DFT results

Formula & Space group & Case & experimental value & Method & Result \\
\hline
K3CdF6 & P21/c & - & - & DFT-HSE06 & magnitude of the largest Cd magnetic moment within atomic spheres 0.23 μB; magnitude of the largest F magnetic moment within atomic spheres 0.21 μB \\
monoclinic C$_{15}$H$_{10}$CdO$_6$ & P2/c & - & - & DFT-HSE06 & computed direct gap E$_g$^dir 3.31 eV; computed fundamental gap including spin–orbit effects 3.31 eV \\
orthorhombic Zn$_5$Sc$_6$ & Immm & - & - & DFT-r2SCAN & reflectivity at 450 nm 49 %; reflectivity at 550 nm 47 %; reflectivity at 633 nm 45 %; reflectivity at 650 nm 46 % \\
rhombohedral Ir$_2$NiGe$_3$ & R$\bar{3}$c & 193Ir Mössbauer parameters & - & DFT-r2SCAN & δ$_{IS}$ (Ir, rel. to Ir metal) 0.19 mm/s \\
TbZnB5O10 & P21/c & - & - & DFT-r2SCAN & number of electrons in occupied 2p states per O atom 4.9; band center ε_2p − E$_{VBM}$ of occupied O states -3.10 eV \\
tetragonal RhNiHf$_4$ & I422 & - & - & DFT-r2SCAN & ΔE$_f$ -0.45 eV/atom \\
monoclinic La$_4$As$_3$Se & P2/c & - & - & r²SCAN+rVV10 & atomic volume 29.1 Å³/atom \\
monoclinic AgTl$_2$SbCl$_6$ & P2$_1$/c & - & - & r²SCAN+rVV10 & ΔE$_f$ -1.07 eV/atom \\
tetragonal Ag$_5$RbSe$_3$ & P4/nbm & - & - & DFT-r2SCAN & N_4d(E$_F$) of Ag in states/(eV·Ag atom) 0.021; N_4p(E$_F$) of Se in states/(eV·Se atom) 0.12 \\
Ba4RhAsBr2 & P2/m & - & - & r²SCAN+rVV10 & average electron effective mass 0.59 m₀ \\
orthorhombic SnAu$_2$Sr & Pnma & - & - & DFT-r2SCAN & plasma frequency ω$_p$ 3.16 eV; root-mean-square Fermi velocity 5.53 ×10⁵ m/s; bulk resistivity × electron mean free path 28.7 ×10⁻¹⁶ Ω m²; plasma frequency along the direction where it is lowest 2.65 eV; highest plasma frequency ω$_p$ in any direction 3.92 eV; figure of merit ρλ along the optimal transport axis 20.2 ×10⁻¹⁶ Ω m² \\
YPd5Al & P4/mmm & - & - & DFT-r2SCAN & nearest-neighbour bond length d(Pd–Al) 2.50 Å; nearest-neighbour bond length d(Y–Pd) 2.88 Å \\
trigonal MnMg$_2$GdH$_8$ & P$\bar{3}$m1 & - & - & DFT-r2SCAN & ΔE$_f$ -0.39 eV/atom \\
yellow-phase rubidium tin iodide & Pnma & - & - & r²SCAN+rVV10 & incompressibility 17 GPa \\
cadmoselite (cadmium selenide) & - & - & hole mass 0.45 m_e (wurtzite, in the basal plane, A valence band), hole mass 1.1 m_e (wurtzite, along c, A valence band) & r²SCAN+rVV10 & effective hole mass parallel to the ab plane 1.0 m₀; hole effective mass along [001] 1.3 m₀ \\
tetragonal Ir$_4$RhV$_5$ & P4/mmm & - & - & DFT-r2SCAN & ΔE$_f$ -0.53 eV/atom \\